LDA gives a ZrSe2-supported SnSSe layer (Se-Sn-S bottom to top) under the AbC AbC → AbC BcA sliding transition (stacking listed bottom to top, anions in uppercase, layers strained to a common in-plane lattice constant) (remark: not checked against measurements; rough, as the gap is nearly or fully closed) a change in the electrostatic potential step (vacuum above minus below) of -108.6 mV, a switchable 2D polarization (half the magnitude of the change in the vertical dipole per area) of 0.481 pC/m, a sliding barrier (out of AbC AbC stacking) of 33.45 meV per unit cell, a sliding barrier per area (out of AbC AbC stacking) of 2.818 meV/Å², a sliding barrier (out of AbC BcA stacking) of 4.66 meV per unit cell and a peak interlayer shear stress (out of AbC AbC stacking) of 518 MPa.

HSE06-D3(BJ) on r2SCAN+rVV10 geometries gives a bilayer of MoSiGeN4 (N-Si-N-Mo-N-Ge-N from the bottom) sliding from AbBcBbA BaAcAaB to AbBcBbA CbBaBbC stacking (anion positions in capital letters, lowest atomic plane first) (remark: not checked against measurements) a change in the electrostatic potential step (vacuum above minus below) of 86.7 mV and a switchable 2D polarization (half the magnitude of the change in the vertical dipole per area) of 0.384 pC/m.

optB86b-vdW gives a bilayer of α-In2Se3-type Al2Se3 (fourfold side down) sliding from AbBcA BcCaB to AbBcA CaAbC stacking (sites lettered from the bottom, anions in capitals) (remark: not checked against measurements; rough, as the gap is nearly or fully closed) a change in the electrostatic potential step (vacuum above minus below) of 4.0 mV and a switchable 2D polarization (half the magnitude of the change in the vertical dipole per area) of 0.018 pC/m.